Formula; Space group; System; Method; Remark; Result
α-cristobalite SiO₂(101) at a single-silanol coverage of 4.9 groups/nm²; -; "etch step (*O)3Zr(OH) + HF(g) → (*O)3ZrF + H2O(g) (HF replacing OH; Zr in place of the reacting Si atom), lateral cell size: 1.63 nm²"; r²SCAN+rVV10; the saddle covers only a later part of the step; computed gap of the thin slab with its surface states (at the transition state) 6.12 eV
pristine C54 TiSi₂(001); -; "C atom (in C2H6AlCl; bonded to 3 H and Al, and to Ti of the surface; one of 2 alike) of reacted AlMe2Cl (inserted into a surface bond), adsorbed at a surface density of 0.64 × 10¹⁴ per cm²"; r²SCAN+rVV10; "the thin slab distorts; the surface is metastable, as it has a lower form; other products may be lower"; "shortest bond length C-H 1.09 Å; longest bond length C-H 1.11 Å; bond length C-Al 2.04 Å; bond length C-Ti (to the surface) 2.60 Å; height above the adsorbate-free surface's top heavy atom 2.5 Å"
bond scission of adsorbed CHCHCHCCH that gives CHCCH* and C₂H₂* on the Si-terminated (101̄2) surface of TaSi₂; -; -; RPBE//rev-vdW-DF2; -; activation barrier from the adsorbed reactant 1.12 eV
W₂C; #162; Cu-on-C substitution, energetically preferred site among the inequivalent ones; PBEsol on r²SCAN geometries; not checked against measurements; solution energy (against bulk Cu and diamond) 3.62 eV
clean Ru(0001) surface; -; "reaction C2H5S* → C2H4 + SH* at a full inhibitor layer of ethanethiol (bound by EtSH → C2H5S* + ½ H2; 6.3 per nm²), 1.57 nm² periodic slab model"; transition-state theory on optB88-vdW//r²SCAN+rVV10; "r2SCAN+rVV10 missed its lab check on layers' densities and losses; a higher saddle may lie on the way; the path was followed in a higher electronic state; the saddle covers only part of the step; with estimated vibrations"; "Arrhenius activation energy of the forward reaction (250 °C) 1.52 eV; log10 of the rate constant of the forward reaction in s⁻¹ (250 °C) -1.5; log10 of the reverse rate constant in s⁻¹ (250 °C) 7.9"
asymmetric 52.2° grain boundary (5 -11 3)/(-5 -9 7) (Σ31) in fcc Al; -; -; r2SCAN; -; radius of the largest interstitial hole, to the nearest nucleus 2.25 Å
gaseous Co(acac)3; -; name: tris(acetylacetonato)cobalt; binary-encounter-Bethe (BEB) theory on Hartree-Fock orbitals with an ωB97M-V threshold; "not checked against measurements; Hartree-Fock's electronic state may differ from DFT's"; "peak total electron-impact ionization cross section 44.4 Å²; electron energy at the peak of the ionization cross section 84 eV"
amorphous In-Ga-Zn oxide (In:Ga:Zn = 3:1:2); -; "In atom (bonded to 5 O; to 6 O without the defect; 2.41 Å from the defect) at interstitial H (charge -1; as a hydroxyl; nearest metals In at 2.3 Å, In at 2.4 Å, In at 2.4 Å, In at 2.8 Å and In at 2.9 Å)"; r2SCAN; "such values missed their lab check, which had only other elements; a learned potential made the glass; it may ionize in a larger cell; metals trap two of the electrons, and in HSE06 such forms are almost never as stable as charge +1"; "quadrupole coupling C_Q of ¹¹⁵In 215 MHz; field-gradient asymmetry η 0.85"